Simulation summary

crystal, space group, method, remark, alloy formation enthalpy from the Aea2 parent compounds Bi2WO6 and Bi2MoO6 [meV/atom]
WMoBi4O12, C2, HSE06 hybrid DFT, doubtful: it includes the strain energy of another functional's geometry, 2.081